{"formula": "NaAsCO", "sg": "R-3", "xc": "PBEsol+D3", "calculated minimum direct energy gap [eV]": 1.609}